Simulation summary

DFT-LDA run on tungsten molybdenum sulfide (WMoS₄), 2D form, both in-plane lattice constants changed by -1% finished: IP = 6.0 eV
revPBE run on ScAlN₂O₈ (space group C2) finished: calculated band-gap energy = 3.8 eV
HSE06 hybrid DFT run on cadmium iodide (CdI₂), 2D form finished: calculated E_g (direct) = 3.740 eV
HSE06@PBE run on SnO, sheet finished: IP = 6.0 eV
rev-vdW-DF2 run on Hf4SSe7 (space group P3m1), -1% biaxial strain in the (0001) plane finished: E_strain = 2.328 meV atom⁻¹, mean biaxial stress (tension positive) = -1.458 GPa
MACE-MPA-0 (machine-learned potential) run on chromium titanium zirconium nitride (CrTiZrN₃) (space group Imm2), -0.5% biaxial strain parallel to (001) finished: volume = 10 Å³ per atom
PBE+D3(BJ) run on InGaSeTe (space group P-6m2) finished: volume = 30 Å³ per atom
DFT (PBEsol) run on Cd6Se5Te (space group R3) finished: electron band mass = 0.05 m_e
DFT (PBEsol) run on AgCu3Ni2Sn2 (space group R3m) finished: a = 4.295 Å, unit cell dimension c = 21.20 Å, density ρ = 9.609 g/cm^3, ⟨d_NN⟩ = 2.568 Å
DFT (PBEsol) run on barium titanium nickel antimonide (BaTiNi₂Sb₂) (space group R3m) finished: volume = 22 Å³ per atom
DFT (PBEsol) run on NaCl-type SrTe (remark: without LO-TO splitting) finished: ω_max(Γ) = 123 cm⁻¹
r2SCAN+D3(BJ) run on KWO3 (space group Pm-3m) finished: volume = 12 Å³ per atom
PBE+D3(BJ) run on Bi₂Sc₂Se₃Te₃ (space group Cm), at 3 GPa finished: calculated band-gap energy = 0.2 eV
B3PW91 run on GaAl₂AsSb₂ (space group P3m1), (0001)-plane biaxial strain: -2.25%, cell clamped out of plane finished: calculated band-gap energy = 1.2 eV
HSE06@PBE run on CuAu-ordered GaAlAs₂, +2% strain applied along the [001] axis finished: calculated E_g (direct) = 1.916 eV
PET-OMAD-S (machine-learned potential) run on tin lead silicide (Sn₂PbSi) (space group Pmm2), +1.5% strain applied along the [010] axis finished: volume = 32 Å³ per atom